| crystal | symmetry | system | theory | remark | result |
|---|---|---|---|---|---|
| monoclinic HfO2 | P21/c | Ta on Hf's site next to interstitial H, in its lowest form at each charge | DD-r²SCAN | not checked against measurements | relaxation volume (charge 0) -2.1 Å³; slope of the formation energy with tensile biaxial strain in the (001) plane (charge 0) -12 meV/%; slope of the formation energy with tensile strain under uniaxial stress along [100] (charge 0) 4 meV/% |
| 4H-SiC | P63mc | Al on Si's site next to interstitial F, in its lowest form at each charge | HSE06 | not checked against measurements | relaxation volume (charge 0) 12.6 Å³; slope of the formation energy with tensile biaxial strain in the (001) plane (charge 0) -183 meV/%; slope of the formation energy with tensile strain under uniaxial stress along [100] (charge 0, minimum over orientations) -74 meV/%; slope of the formation energy with tensile strain under uniaxial stress along [100] (charge 0, maximum over orientations) -69 meV/% |
| monoclinic ZrO$_2$ | P2$_1$/c, #14 | Zr-site Nb adjacent to H in an interstitial position, lowest-energy configuration for each charge state | r2SCAN | not checked against measurements | relaxation volume (charge +1, Fermi level at the valence band top) -2.8 Å³; relaxation volume (charge +1, Fermi level at the conduction band bottom) -2.7 Å³ |